DFT results

phosphosilicate glass (PSG) with P:Si = 1:8 (Si₃₂P₄O₇₄ model), reaction Si-O + HBr → Si-Br + H-O of one molecule with one Si-O bond, a single typical 1.62 Å bond between the attacked Si (bound to 4 O) and the leaving O (bound to 2 Si, bond angle 148°)
functional: r²SCAN+rVV10
remark: the glass is a bond-switching model; rough, as the saddle's unstable mode wasn't resolved
ZPE(TS) − ZPE(free gas) − ZPE(empty glass): 0.09 eV

amorphous SiO2 with 1.4 free OH per nm², etch step (*O)3SiF + HF(g) + H2O(g) → (*O)2SiF2 + *OH + H2O(g) (HF breaking the Si-O back bond, with H2O as the proton's relay), at the Si that starts bonded to F at 1.58, O at 1.62, O at 1.64 and O at 1.66 Å, whose 1.66 Å bond breaks, 1.45 nm² cell
functional: r²SCAN+rVV10
remark: one patch of a glass that a learned potential made; one site of one small amorphous model; the surface is metastable, as it has a lower form
transition-state ZPVE relative to that of the separated reactants: 0.17 eV

a-Si₂N₂O, reaction Si-O + NH3 → Si-NH2 + H-O of one molecule with one Si-O bond, scission of a representative 1.61 Å bond, with 3 O and 1 N around the attacked silicon and 2 Si subtending 122° at the leaving oxygen
functional: r²SCAN+rVV10
remark: a learned potential made the glass; the attacked bond doesn't fully break
ZPE(TS) − ZPE(free gas) − ZPE(empty glass): 0.04 eV

hydrogenated amorphous silicon carbonitride (SiCN:H) with 39% H (modelled as Si36N22C28H54), reaction Si-N + HBr → Si-Br + H-N of one molecule with one Si-N bond, at one 1.77 Å bond picked as typical, with the attacked Si bonded to 3 N and 1 C, and the leaving N to 3 Si at angles of 118° and 122° to the bond
functional: r²SCAN+rVV10
remark: the glass is a bond-switching model; the highest of 2 saddles; rough, as the saddle's unstable mode wasn't resolved
ZPE(TS) − ZPE(free gas) − ZPE(empty glass): 0.14 eV